Calculated properties

1. VOSe [P21/m]: r2SCAN+rVV10 volume 15.0 Å³ per atom